DFT results

Calculations on FeCo2Sn3 intermetallic (Pmma, #51) with r2SCAN+DMFT at 600 K with a fixed double counting yield a sensitivity of the electrical resistivity to a factor-of-ten decrease in the assumed scattering rate of 44 % and an electronic contribution to the thermal conductivity of the paramagnetic phase at 600 K (DMFT) of 15.7 W m⁻¹ K⁻¹. With r2SCAN+rVV10, we obtain for Al2TeSe2 (I4_1md, #109) a lattice thermal conductivity along the most conductive direction at 300 K (BTE, r2SCAN) of 3.97 W m⁻¹ K⁻¹. With r2SCAN, we obtain for Ti2Ca3Si3O12 garnet a mean atomic volume of 11 A^3/atom. Calculations on Zr4NiGe (P4/mcc) with r2SCAN yield a calculated energy band gap of 0.0 eV. With isotropic Eliashberg theory in r2SCAN, we obtain for La6Pd13Zn4 intermetallic (Im-3m, #229) a T_c (iso. Eliashberg, r2SCAN, incl. any SOC correction) of 0.0 K. Calculations on Ga2AlN3 (Cmc21) with r2SCANh (remark: without LO-TO splitting) yield a highest-frequency Γ mode without LO–TO splitting of 728 cm⁻¹. With r2SCAN+U, we obtain for Mo2O3 (R-3c) a site magnetic moment (max.) of 1.70 μB, a net magnetization of 0.00 T and an E(lowest non-FM order) − E(FM) of -203 meV per magnetic atom. Calculations on hafnium zirconium oxide (Hf2Zr2O) (P-3m1, #164) with r2SCAN yield a magnetization M of 0.0 Bohr magnetons per atom.